{"formula": "substitutional Y on the Hf site paired with one oxygen vacancy at the head-to-tail 90° (011) domain wall in Pca2₁ HfO2", "case": "a twin that exchanges b and c, by the operation (a,c,b), charge +1, defect at (0, 0, 0) and (0.25, -0.25, -0.25) of the non-polar parent's cell, 3-fold O site, one defect per 74 Å² of wall", "xc": "PBEsol on r2SCAN+rVV10 geometries", "remark": "not checked against measurements; the periodic cell distorts the wall's potential step; uncorrected for its images' field, which can attract the wall", "magnitude of the defect energy difference between the two domains [eV]": 0.000}
{"formula": "La_Al at the 180° (10-10) domain wall in wurtzite AlN", "case": "IDB* zigzag wall, q = 0, 93 Å² of wall per defect", "xc": "LDA on r2SCAN+rVV10 geometries", "remark": "not checked against measurements", "magnitude of the defect energy difference between the two domains [eV]": 0.000}
{"formula": "La_Hf defect at the head-to-tail 90° (011) domain wall in Pca21 HfO2", "case": "b↔c twin, operation (a,c,b), charge state -1, defect at (0.5, 0.5, 0) in the nonpolar parent cell, one defect per 74 Å² of domain wall", "xc": "LDA on r2SCAN+rVV10 geometries", "remark": "not checked against measurements; the two domains differ here, though by symmetry they shouldn't; the periodic cell distorts the wall's potential step; uncorrected for its images' field, which can attract the wall", "magnitude of the defect energy difference between the two domains [eV]": 0.072}
{"formula": "a vacancy of O at the 180° domain wall on (010) in polar orthorhombic (Pca21) HfO2", "case": "with the tetragonal pattern kept and the polar layers in register, at -1% biaxial strain across the polar axis, charge +2, defect at (0.25, 0.25, 0.25) of the non-polar parent's cell, 4-fold O site, one defect per 53 Å² of wall", "xc": "HSE06 on r2SCAN+rVV10 geometries", "remark": "not checked against measurements; uncorrected for its images' field, which can attract the wall", "magnitude of the defect energy difference between the two domains [eV]": 0.002}
{"formula": "polar orthorhombic Pca2₁ Hf0.5Zr0.5O2 with Y on an Hf site paired with a vacant O site at the 180° domain wall on (100)", "case": "tetragonal pattern inverted, polar layers in registry, alternating-layer cation order along c, q = +1, defect sites (0, 0, 0) and (0.25, -0.25, 0.25) in the nonpolar reference cell, 3-coordinate O site, 1 complex per 51 Å² of DW", "xc": "PBEsol on r2SCAN+rVV10 geometries", "remark": "not checked against measurements; uncorrected for its images' field, which can attract the wall", "magnitude of the defect energy difference between the two domains [eV]": 0.006}